{"compound": "Mn2CrO4", "space_group": "Fd-3m", "method": "r2SCAN+U", "calculated Eg [eV]": 0.47}
{"compound": "YB₃C₃", "space_group": "Pm3̄n", "system": "NM calculation", "method": "PBE", "calculated minimum direct energy gap [eV]": 1.40}
{"compound": "AgPS₃", "space_group": "C2/m", "method": "r2SCAN, on the structure from r2SCAN+D4", "ion-clamped dielectric constant from the r2SCAN meta-GGA": 6.19}
{"compound": "C₃N₃Cl₃", "space_group": "C2/c", "method": "r2SCAN+D4", "theoretical density [g/cm3]": 1.96, "energy above the convex hull of competing phases [meV atom⁻¹]": 104}